Calculated properties

Q: What does PBEsol ΔSCF on r2SCAN geometries give for a Be substitutional on Ga next to a N substitutional on As in zincblende GaAs [F-43m, no. 216] (charge -1, atom: N with 1 Be at 1.77 Å and 3 Ga at 2.06 to 2.07 Å, part of the defect) (remark: such values missed their lab check; one k-point can split like atoms by about 0.3 eV)?
A: The core-level N 1s binding-energy shift (relative to N on As's site at charge 0) is -0.35 eV.

Q: What does r²SCAN give for Ag diffusion along the coincidence interface of Ru(0001) with Ti-terminated TiN(111) (16:13 heterointerface supercell, azimuthal angle 13.9°, misfit strain of 0.3% and 0.3% accommodated in TiN) (remark: this method missed its lab check; an idealized interface)?
A: The segregation energy from its most stable site in bulk Ru (negative if bound) is -0.75 eV.

Task: estimate the rev-vdW-DF2 result for C2H5 adsorbed on Mo(110) precovered with 2.9 (CH3)3CN per nm² (1.75 nm² cell) (remark: this method missed its lab check on clean surfaces).
Answer: formation energy (against CH4(g) and H2(g)) 0.71 eV

Q: What does r2SCAN+rVV10//rev-vdW-DF2 give for the reaction Co(iPr-dad)2(g) + 2 SiH4(g) → CoSi2(s) + 2 iPr-dad(g) + 4 H2(g) (iPr-dad: 1,4-diisopropyl-1,4-diazabutadiene) (remark: this method missed its lab check, putting depositions too far uphill)?
A: The electronic reaction energy is -0.68 eV, the reaction free energy with each gas at 1 bar (200 °C) is -2.72 eV, the reaction free energy with each gas at 1 bar (300 °C) is -3.10 eV and the reaction free energy with each gas at 1 bar (400 °C) is -3.50 eV.

Q: What does r2SCAN+rVV10 give for the etch step CCl4(g) → CCl3 (near the surface, with no covalent bond to it) + Cl (on 1 Zn), where the CCl3 is held as a cation (CCl4 breaking its C-Cl bond) on zinc-blende-structure ZnS(110), clean (1.22 nm² surface cell) (remark: the saddle may be that of another motion)?
A: The Bader charge of the reacting Zn atom at the transition state is 1.02 e, the Bader charge of the reacting S atom at the transition state is -0.91 e, the Bader charge of the reacting C atom at the transition state is 0.45 e and the Bader charge of the reacting Cl atom at the transition state is -0.62 e.

Q: What does HSE06 ΔSCF on r2SCAN+rVV10 geometries give for a Br atom (bonded to Ti) of intact adsorbed TiBr4 on bare α-Al2O3(0001) (coverage 0.73 per nm²) (remark: its lab check passed, but had no case like this; partly dissociated, with a bond stretched by over 18%)?
A: The core-level Br 3d5/2 binding energy (from the vacuum level of the adsorbate-free surface, calibrated to one measured line) is 73.67 eV.

Q: What does HSE06-D3(BJ)//r2SCAN+rVV10 with a ωB97M-V cluster correction give for the reaction O-H* + O-Al(OiPr)2* → (O)2Al(OiPr)* + iPrOH (later ligand exchange; following O-H* + Al(OiPr)3 → O-Al(OiPr)2* + iPrOH; the grafted Al is bonded to one O and one OH of the surface) on a-SiO2 slab with a surface OH concentration of 4.1 per nm² (1.45 nm² supercell) (remark: not checked against measurements; one patch of a glass that a learned potential made)?
A: The reaction energy (to the separated products) is 1.67 eV, the reaction energy (to the adsorbed products, before desorption) is -0.21 eV and the desorption energy of the gaseous product is 1.88 eV.

Task: estimate the harmonic transition-state theory on optB88-vdW//rev-vdW-DF2 result for the reaction SiH3N(CH3)2* → N(CH3)2* + SiH3* on Co/Si-terminated CoSi(100) precovered with 3.4 CO per nm² (1.17 nm² cell) (remark: the same calculation in rev-vdW-DF2 missed its lab check on clean surfaces' barriers; an adsorbed state may be short-lived; it may split as it lands; only an estimate, as no saddle converged; may be too fast, as any rise to the separated fragments isn't counted).
Answer: log10 of the forward rate constant in s⁻¹ (200 °C) 0.6, log10 of the forward rate constant in s⁻¹ (300 °C) 2.9 and log10 of the forward rate constant in s⁻¹ (400 °C) 4.5

Task: estimate the r2SCAN-D4//ωB97X-D3(BJ) result for the gas-phase dissociation Cu(OH)(iPr-amd) → Cu(OH) + iPr-amd (iPr-amd: N,N'-diisopropylacetamidinato) (remark: not checked against measurements).
Answer: bond dissociation energy at 0 K 3.08 eV

Q: What does RPBE on rescaled r2SCAN geometries give for the substitutional Mn-Mn pair on Al sites in cubic RuAl [Pm-3m, no. 221] (CsCl type, 108-site supercell, r = 4.23 Å (lattice-site distance 4.22 Å), 2 common host neighbours, antiferromagnetic configuration) (remark: not checked against measurements; the lone Mn would take another site where the host is poor in Ru)?
A: The binding energy (positive if they attract) is 0.002 eV.

Task: estimate the r2SCAN on HSE06 geometries result for a Si-on-C antisite next to F at an interstitial site in 4H-SiC (4H polytype, charge 0, spin 1/2, on the hexagonal site of C, about Cs symmetry, nucleus: C with 4 Si at 1.86 to 1.90 Å, 3.17 Å from the atom with the most spin) (remark: this charge is never the stable one; in a test radical the isotropic part was over 25% off the all-electron value).
Answer: isotropic ¹³C hyperfine coupling a 25.1 MHz and axial ¹³C hyperfine coupling b (A∥ = a + 2b) 6.47 MHz

Q: What does ωB97M-V//r2SCAN+rVV10 give for the reaction N2H4(g) + CH3* → N2H3* + CH4(g) (exchange with a surface group; the molecule's H atom bonds to the surface group's C atom, and the rest of the molecule stays on the surface) at a surface Ga atom on otherwise clean GaN(10-10) surface (co-adsorbed H on an adjacent N, slab supercell with 1.32 nm² surface area per side) (remark: not checked against measurements)?
A: The adsorption energy before reaction (negative if bound) is -2.13 eV, the reaction energy (from the separated reactants to the separated products) is -0.58 eV, the reaction energy (from the separated reactants to the adsorbed products, before desorption) is -0.88 eV and the desorption energy of the gaseous product is 0.30 eV.